Computed values

At the r²SCAN level, TiNiIrZn intermetallic (F-43m) shows a reflectance at a wavelength of 450 nm of 48 %, a reflectance at a wavelength of 550 nm of 48 %, a reflectance at a wavelength of 633 nm of 48 % and a reflectance at a wavelength of 650 nm of 48 %. At the r²SCAN level, Rh4IrPt3 intermetallic (C2/m) shows a reflectance at a wavelength of 450 nm of 76 %, a reflectance at a wavelength of 550 nm of 79 %, a reflectance at a wavelength of 633 nm of 81 % and a reflectance at a wavelength of 650 nm of 81 %.